RbKCaH4 (I4mm), neutral vacancy on the Ca sublattice, cell size N_atoms = 35 by SCAN -> net spin moment of the cell 2 μB, largest spin moment on one atom 0.310 μB